A nearest-neighbor F_{O}–Ti_{Hf} pair in o-HfO2 in Pca2_1 (charge 0, spin 1/2, on the O site with 3 Hf at a mean 2.10 Å, about C1 symmetry, nucleus: Ti with 6 O at 2.04 to 2.39 Å and 1 F at 2.15 Å, part of the defect and with the most spin) was studied in HSE06 hybrid DFT (remark: transition-metal guests' couplings missed their lab check; much of the isotropic part may be the PAW potential's error; the electron may be partly the host's own; the orbital term is left out, and may be large), where its isotropic hyperfine parameter a for ⁴⁷Ti equals 46.8 MHz.

A nearest-neighbor Ga_{Al}–Ti_{Al} pair in AlN (charge 0, spin 1/2, about C1 symmetry, nucleus: Ti with 4 N at 1.96 to 2.05 Å, part of the defect and with the most spin) was studied in DD-PBE0 on HSE06 geometries (remark: transition-metal guests' couplings missed their lab check; much of the isotropic part may be the PAW potential's error; the orbital term is left out, and may be large), where its isotropic hyperfine parameter a for ⁴⁷Ti equals 35.8 MHz.

Within r2SCAN on HSE06 geometries, a Co_{Ti} center in anatase TiO2 (charge +2, spin 3/2, about C1 symmetry, nucleus: Ti with 6 O at 1.86 to 2.32 Å, 3.13 Å from the atom with the most spin) (remark: hardly checked against measurements for such a metal; a lower, rearranged state exists; in a test radical the isotropic part was over 25% off the all-electron value) is found to have an isotropic hyperfine parameter a for ⁴⁷Ti of 1.43 MHz and a ⁴⁷Ti anisotropic hyperfine coupling b (A∥ = a + 2b) of -0.08 MHz.

An Ag_{Ti} center in tetragonal SrTiO3 (charge -1, spin 1, about C1 symmetry, nucleus: Ti with 6 O at 1.88 to 2.04 Å, 3.94 Å from the atom with the most spin) was studied in DD-PBE0 on HSE06 geometries (remark: hardly checked against measurements for such a metal; some of the distortion may be the host's own), where its isotropic hyperfine parameter a for ⁴⁷Ti equals -5.15 MHz and its ⁴⁷Ti anisotropic hyperfine coupling b (A∥ = a + 2b) equals -1.17 MHz.